Computed values

Nb3SeS3 (Cm) by r²SCAN+rVV10 => shear modulus 63 GPa, Young's modulus 159 GPa
hexagonal WO3 (tungstia) (#175) by PBEsol => density 6.75 g/cm³, energy above competing phases 7 meV/atom [experimental value: WO3 (P21/c): density 7.1369 g/cm³ (specific gravity)]
monoclinic AsO2 (arsenic dioxide) (#4) by r²SCAN+rVV10 => bulk modulus 29 GPa
Na2Ti15N18 (P-31m) by r2SCAN => density 4.65 g/cm³, energy above competing phases 33 meV/atom, cohesive energy 6.26 eV/atom, states at Fermi level 0.31 per eV per atom